orthorhombic AgMg$_2$GaSe$_4$ (Pmn2$_1$), temperature: 600, bands: hse06, carriers: electrons, doping: 19 by strained cells' levels (r²SCAN, without spin-orbit coupling) -> conduction-band deformation potential 4.0 eV
orthorhombic CdZn$_4$Se$_4$S (Imm2) by strained cells' levels (r²SCAN, without spin-orbit coupling) -> conduction-band deformation potential 5.8 eV
tetragonal AgGa$_5$Te$_8$ (P$\bar{4}$2m), temperature: 600, bands: hse06, carriers: electrons, doping: 19 by strained cells' levels (r²SCAN, without spin-orbit coupling) -> conduction-band deformation potential 3.1 eV
tetragonal Cu$_2$GaBS$_4$ (I$\bar{4}$) by strained cells' levels (r²SCAN, without spin-orbit coupling) -> conduction-band deformation potential 4.8 eV